DFT results

We ran RPBE on r²SCAN geometries on W migration by the interstitial mechanism in TiSi2 (Fddd) (axes a < b < c) (remark: not checked against measurements) and found that its migration barrier in all three dimensions is 1.23 eV, its highest saddle-point energy along the W diffusion path relative to bulk W is 4.36 eV, its true interstitial energy above the ground-state configuration on a host lattice site is 0.29 eV and its migration barrier for purely interstitial diffusion, without occupying a host lattice site is 0.94 eV.
When interstitial Fe at the perfect screw dislocation in Si (Fd-3m) (Burgers vector 1/2⟨110⟩, line along ⟨110⟩, core structure: glide set, reconstructed with a double period, one defect per 15.4 Å of line) is calculated with HSE06 on r²SCAN geometries (remark: not checked against measurements), the thermodynamically stable defect charge state at the core, midgap Fermi level is 0.00 e, the ground-state charge of the defect in bulk material away from the dislocation, EF at the middle of the band gap is 1 e, the +1/0 charge-state transition energy at the dislocation core, referenced to the bulk valence band edge is 0.44 eV and the charge transition level ε(+1/0) in the bulk, relative to the VBM is 0.75 eV.
When an O substitutional on Te (O_Te) in rhombohedral GeTe (growth conditions chosen to minimise the dopant's formation energy, chemical potentials of -2.85 eV (O) and -0.08 eV (Te) referenced to the elements) is calculated with r²SCAN+rVV10 with HSE06 band edges (remark: a lower state may be missing; not checked against measurements), the defect formation energy ΔHD,q (q = -2, EF = EV) is 2.58 eV.
We ran LC-ωPBE-D3(BJ)/SMD//B3LYP-D4 on the CH3C(O)OOH + SiH3(GeH3) reaction yielding CH3COOH + GeH2(OH)(SiH3) in water (solutes in molecular (undissociated) form, 1 M in pure water, implicit solvation only) (remark: checked against only a few measurements) and found that its G(products) − G(reactants) at 25 °C is -356.3 kJ mol⁻¹.
When the reaction [C2H5O]* + MoOCl4 → Cl* + [C2H5O]MoOCl3 at a full inhibitor layer of ethanol (bound by EtOH + OH* → C2H5O* + H2O; 3.4 per nm²) on amorphous SiO2 with 4.1 OH per nm² (1.45 nm² cell) is calculated with r²SCAN+rVV10 (remark: not checked against measurements; one patch of a glass that a learned potential made; the slab has a lower form), the energy of the adsorbed products relative to the separated reactants is -0.45 eV and the reaction energy from the separated reactants to the separated products is 0.06 eV.
We ran GGA-PBEsol on HfO2:Y (6.25 cat%) in the monoclinic P21/c phase with compensating V_O on 1.56% of sites (epitaxially strained to the (001) plane of the polar phase at +3% biaxial strain, in its own lowest-energy orientation, single Hf30Y2O63 SQS) (remark: not checked against measurements) and found that its direction-averaged clamped-strain static permittivity is 18.5, its εzz(0) at fixed strain, z along the film normal, long and twofold axes perpendicular to z is 20.3, its mean optical dielectric constant is 4.86, its smallest principal static relative permittivity, strain-clamped is 15.9, its ε2^S (static, ε1^S ≤ ε2^S ≤ ε3^S, principal values) is 19.2 and its largest principal static dielectric constant at fixed strain is 20.4.
We ran PBEsol on rescaled r²SCAN geometries on a free-standing 1.58 nm diameter [111] nanowire of Al (Fm-3m) (85 atoms per repeat) (remark: this method missed its lab check on elements' work functions) and found that its work function is 4.02 eV.
When Al(iPr-amd)(C2H5)2* on the mixed Al/Ni termination of NiAl(110) (iPr-amd: N,N'-diisopropylacetamidinate) is calculated with optB88-vdW//rev-vdW-DF2 (remark: the same calculation in rev-vdW-DF2 missed its lab check), the energy of adsorption (negative = exothermic) is -1.15 eV and the formation energy referenced to solid Al and gas-phase CH4, NH3 and H2 is 6.71 eV.
When a C atom (bonded to 3 H, and to 3 Ru of the surface) of intact adsorbed CH3 on Ru(0001)-p(2×2)-O (θ = 1/4, hcp sites) (θ = 0.99 nm⁻²) is calculated with RPBE ΔSCF on r²SCAN+rVV10 geometries (remark: not checked against measurements), the C 1s binding energy shift relative to C bonded to 4 H in gas-phase CH4, with the work function of the adsorbate-free surface added is -1.87 eV.
We ran harmonic transition-state theory on r²SCAN+rVV10//rev-vdW-DF2 on Rh(CO)4* → Rh(CO)3* + CO* on Rh(111) (remark: the same calculation in rev-vdW-DF2 missed its lab check on barriers; no saddle, as the path falls straight to the products; the slab's lower magnetic state isn't used) and found that its log10(k_rev/s⁻¹) at 300 °C, per site at unit coverages is 6.9.
We ran ωB97M-V//ωB97X-D3(BJ) on ScCl3⁻ formation from gaseous ScCl3(PH3) by electron-induced dipolar dissociation with loss of PH3⁺ (remark: not checked against measurements) and found that its thermochemical threshold Eth(0 K) is 8.79 eV.
When Al on Zr's site in monoclinic ZrO2 (P21/c) (charge 0, spin 1/2, about C1 symmetry, nucleus: O with 3 Zr at 2.05 to 2.20 Å, 2.77 Å from the atom with the most spin) is calculated with r²SCAN on HSE06 geometries (remark: a lower, rearranged state exists; in a test radical the isotropic part was over 25% off the all-electron value), the isotropic ¹⁷O hyperfine constant A_iso is -10.8 MHz and the ¹⁷O anisotropic hfi parameter (A∥ − a)/2 is -8.75 MHz.
When an ordered monolayer of the phosphonic acid C10H6F17O3P (R-PO(OH)2 → RPO3H* + ½ H2, R = 1H,1H,2H,2H-perfluorodecyl) on bare Mo(110) surface (areal density 3.58 nm⁻², 1-molecule supercell) is calculated with optB88-vdW on rev-vdW-DF2 geometries (remark: not checked against measurements; noisy by about 0.05 eV), the work function Φ of the uncoated substrate is 4.85 eV.
When interstitial B (B_i) in normal spinel Al2MgO4 is calculated with HSE (remark: a lower state may be missing; the host's gap may be too narrow; this method missed its lab check), the (1-/2-) defect level above the top of the valence band is 6.81 eV and the (1-/2-) defect level below the bottom of the conduction band is 0.37 eV.
We ran HSE on (O2)_i in low-density a-InGaZnO4 (ρ = 5.53 g cm⁻³) (at the edge of a void, where it stays an S = 1 O2 molecule at net charge 0, one O with no metal neighbor and the other attached to Zn at 2.28 Å) (remark: a learned potential made the glass; not checked against measurements, and a related check on crystals missed; one site in one model) and found that its (0/2-) defect level below the bottom of the conduction band is 0.46 eV, its (0/1-) defect level below the bottom of the conduction band is 0.79 eV and its (1-/2-) defect level below the bottom of the conduction band is 0.13 eV.
When the clean m-HfO2(-111) surface with an adsorbed Co_2 cluster (most stable flat-lying geometry) is calculated with r²SCAN+rVV10, the minimum Co–Co distance within the cluster is 2.40 Å, the shortest interatomic distance to O in the surface is 1.99 Å, the Q_Bader of the cluster is 0.28 e, the total Hirshfeld spin moment of the cluster is 4.1 μ_B and the cluster adhesion energy referenced to the unrelaxed gas-phase cluster in its supported shape (positive means bound) is 3.61 eV.
When the etch step (*Si)2Si(OH)2 + H2O(g) → (*Si)Si(OH)3 + *SiH (H2O breaking the Si-Si back bond; once the site has reacted with 1 H2O) on hydrogen-passivated Si0.5Ge0.5(100)-2×1 surface with a single H bonded to every dimer atom (initial d(Si–O) = 1.64 and 1.65 Å, d(Si–Si) = 2.36 and 2.36 Å at the reacting Si, 2.36 Å bond cleaved, 1.22 nm² supercell) is calculated with transition-state theory on RPBE//r²SCAN+rVV10 (remark: r2SCAN+rVV10 missed its lab check on barriers; one random arrangement of the alloy), the log₁₀ of the barrier-crossing rate (s⁻¹ per free site) from the gas phase at 25 °C and 1 Torr is -20.7, the log₁₀ of the barrier-crossing rate (s⁻¹ per free site) from the gas phase at 250 °C and 1 Torr is -11.2 and the log₁₀ of the barrier-crossing rate (s⁻¹ per free site) from the gas phase at 600 °C and 1 Torr is -6.0.
We ran HSE06 on r²SCAN+rVV10 geometries on the polar Pca2₁ phase of Hf0.5Zr0.5O2 with 12.5 cat.% Gd and compensating vacancies on 3.12% of O sites (cell and ions relaxed to zero stress, single Hf14Zr14Gd4O62 SQS cell) (remark: not checked against measurements; 4f levels left out) and found that its calculated energy gap (counting any defect levels) is 5.27 eV.
When an Cu(100) substrate with a pseudomorphic Re coating (3 atomic layers) is calculated with r²SCAN+rVV10, the work function Φ is 5.18 eV, the shortest adlayer–Cu(substrate) interatomic distance, first adlayer is 2.70 Å, the net Bader charge per atom of the first layer is -0.01 e, the abs(ms) per atom in the topmost layer, Hirshfeld partitioning is 0.00 μ_B and the d-band center of the top layer relative to the Fermi level is -1.29 eV.
When CH2C(CH)N adsorbed on Al-terminated θ-CuAl2(001) is calculated with rev-vdW-DF2 (remark: the surface itself rearranges), the Bader charge on the adsorbate (net) is -2.96 e, the work function shift on adsorption at 1 adsorbate per 1.46 nm² is -0.03 eV and the ω_max of the adsorbate (harmonic) is 3057 1/cm.
We ran HSE06 on r²SCAN geometries on an O atom (bonded to 3 In and 1 Ga; 3.46 Å from the defect) at an O vacancy (charge +2; the missing O was bonded to 2 In and 2 Ga; nearest metals In at 2.2 Å, Ga at 2.2 Å, Ga at 2.3 Å, In at 2.4 Å and In at 3.0 Å) in amorphous In-Ga-Zn oxide (In:Ga:Zn = 3:2:1) (remark: such values missed their lab check; a learned potential made the glass; includes a lasting rearrangement of the glass) and found that its C_Q(¹⁷O) is -1.43 MHz.
When a Cl atom (bonded to Zr, and to Cu of the surface; one of 4 alike) of intact adsorbed ZrCl4 on clean Cu(111) surface (θ = 1.14 nm⁻²) is calculated with r²SCAN ΔSCF on r²SCAN+rVV10 geometries (remark: its lab check passed, but had no case like this), the binding energy of the Cl 2p3/2 photoemission line (zero at the Fermi level, calibrated using one measured line) is 198.44 eV.
We ran unimolecular rate theory on PBE0-D3(BJ) on gaseous chd (10 Pa in 100 Pa of N2, chd: 1,3-cyclohexadiene) (remark: the same calculation in ωB97M-V missed its lab check on main-group rates; faster routes may be missing) and found that its decadic logarithm of the maximum total rate coefficient for single-step unimolecular decomposition in s⁻¹ at 100 °C is -24.5, its decadic logarithm of the maximum total rate coefficient for single-step unimolecular decomposition in s⁻¹ at 200 °C is -15.8, its decadic logarithm of the maximum total rate coefficient for single-step unimolecular decomposition in s⁻¹ at 300 °C is -10.2, its decadic logarithm of the maximum total rate coefficient for single-step unimolecular decomposition in s⁻¹ at 400 °C is -6.2 and its lower-limit temperature for total one-step unimolecular decomposition at 0.01 s⁻¹ is 550 °C.
We ran RPBE//rev-vdW-DF2 on P* on Al-terminated γ-TiAl(110) (remark: the same calculation in rev-vdW-DF2 missed its lab check) and found that its formation energy w.r.t. PH3(g) + H2(g) is -1.12 eV.